First-principles data

compound & symmetry & case & method & remark & result \\
\hline
RuNiAl₂ & - & (110)-oriented film, about 10 Å thick, with copper in place of the outermost aluminum & DFT-r2SCAN & - & density of states within about 0.2 eV of the Fermi level 0.510 states/eV per atom; spin polarisation near the Fermi level -27.48 %; largest spin moment on one atom 1.061 μB \\
(11-20)-oriented NiFe surface & P-6m2 & 4.9 Å thick film & EAM (force field) & - & surface energy 1.82 J/m² \\
(100)-oriented Pd₂GaSb surface & Pmn2₁ & 3.7 Å thick film & DFT-r2SCAN & - & density of states within about 0.2 eV of the Fermi level 0.486 states/eV per atom \\
WSiC₂ & P3m1 & - & PET-OMat-S (machine-learned potential) & - & formation energy 0.20 eV per atom \\
Na₂SeO₄ (sodium selenate) & Fddd & - & DFT-PBE & - & computed widest gap near the Fermi level 3.326 eV; computed gap between filled and empty levels 3.326 eV \\
Zn₅Se₂Te₃ & Cm & Al replacing Zn (site 1 of 5), 1 out of 15 & DFT-PBE & - & lattice constant a 7.415 Å; lattice constant b 4.271 Å; lattice constant c 17.45 Å; mean distance from the doped site to its 4 nearest neighbours 2.679 Å; change in volume per atom 1.472 % \\
Zn₃CdTe₂Se₂ & Cmm2 & - & DFT-PBEsol & - & computed band gap 0.73 eV \\
chalcopyrite copper aluminum disulfide & - & - & DFT-PBEsol & - & formation energy -0.84 eV per atom \\
GaAlAs₂ & P1 & neutral vacant Al site (site 3 of 3), 24-atom supercell, elemental reference states & DFT (LDA) & - & formation energy 3.78 eV \\
PtS₂ (platinum disulfide) & Pa-3 & (110)-oriented surface, 10.3 Å thick film & DFT-PBE & - & work function 5.51 eV \\
(100)-oriented TiTaGeSi₃ surface & C2 & 6.4 Å thick film & DFT-PBE & - & mean distance to the nearest neighbour 2.564 Å; distance between the film's outermost nuclei 4.619 Å; shortest distance between two atoms 2.512 Å \\
CdHgZnSe3 & P3m1 & (11-20) surface, 10.5 Å film & DFT-PBEsol & - & ionization potential 5.52 eV \\
D022 VNi3 & I4/mmm & (100) surface, 3.5 Å film & DFT-PBE & doubtful: it includes the strain energy of another functional's geometry & surface energy 2.64 J/m² \\
ZrCr₂N₃ & Fmmm & neutral vacant Zr site, 24-atom supercell, elemental reference states & DFT-PBEsol & - & formation energy 4.64 eV \\
La₄Y₂O₉ & P3m1 & Ba replacing La (site 3 of 4), 1 out of 12 & DFT-PBE & - & lattice constant a 3.868 Å; lattice constant c 18.37 Å; mean distance from the doped site to its 4 nearest neighbours 2.547 Å; change in volume per atom 1.183 % \\
HfPtS₂Te₂ & Pm & two-dimensional crystal, number of layers: 1 & PBE+D3(BJ) & - & mean distance to the nearest neighbour 2.531 Å; height between the outermost atoms 3.333 Å; lattice constant a 3.750 Å; lattice constant b 6.152 Å \\